Computed values

## zinc-blende SiGe (F-43m), Ag on Si's site, an ordered alloy, charge -1, spin 1, about C3v symmetry, nucleus: Ge with 3 Si at 2.36 to 2.37 Å and 1 Ag at 2.44 Å, 2.44 Å from the atom with the most spin
DD-PBE0 on HSE06 geometries results
remark: the ground state is unsure; rough, as it's sensitive to the k-mesh; the isotropic part lacks core polarization
⁷³Ge isotropic HF parameter a: 5.19 MHz
b(⁷³Ge) (hyperfine tensor with A∥ = a + 2b): 0.16 MHz

## rutile germanium(IV) oxide, Tc-on-Ge substitution (TcGe), charge +2, spin 1/2, about D2h symmetry, nucleus: Ge with 6 O at 1.84 to 1.92 Å, 2.96 Å from the atom with the most spin, mean of 2 alike
PBEsol on HSE06 geometries results
remark: the isotropic part lacks core polarization
⁷³Ge isotropic HF parameter a: -44.1 MHz
b(⁷³Ge) (hyperfine tensor with A∥ = a + 2b): -1.39 MHz

## germanium, P-vacancy complex (PGe–VGe), at the measured lattice, charge -2, spin 1/2, about Cs symmetry, nucleus: Ge with 4 Ge at 2.46 to 2.53 Å, 2.53 Å from the atom with the most spin, mean of 2 alike
r2SCAN on HSE06 geometries results
remark: probably depends on the cell's size; sensitive to the k-mesh; the isotropic part lacks core polarization
⁷³Ge isotropic HF parameter a: -27.9 MHz
b(⁷³Ge) (hyperfine tensor with A∥ = a + 2b): -3.40 MHz